First-principles data

With r²SCAN+rVV10, we obtain for a free-standing (100) film of 8 cation layers cut from tetragonal (P42/nmc) ZrO2 (indexed on a 3.6 × 3.6 × 5.2 Å cell, with 3 NH3 taken up on each face per 37 Å² cell) (remark: not checked against measurements; some molecules are loosely bound and turn easily; sensitive to the arrangement of H) a magnitude of the difference between its faces' vacuum levels of 0.02 eV.
Calculations on a Pca2_1 HfO$_2$ (010) slab in vacuum (4 cation layers) (polar axis c, with 2 H2O taken up on each face per 26 Å² cell) with LDA on r²SCAN+rVV10 geometries (remark: not checked against measurements; sensitive to the arrangement of H) yield a magnitude of the difference between its faces' vacuum levels of 0.00 eV.